First-principles data

compound, system, method, remark, "E_seg^surf for solute left on TiN after separation (reference: substitutional site in bulk RuAl, negative if bound) [eV]"
Mn_Ru substitutional defect at the coincidence-site interface of RuAl(110) and TiN(111) with N termination of TiN, "A = 1.64 nm² per solute, coincidence lattice of 13:21 surface meshes, azimuthal rotation 11.3°, TiN strained by 1.7% and -1.2%", r2SCAN, "not checked against measurements; an idealized interface, with no sites tried inside the TiN; the host has moments that may be an artifact", -1.05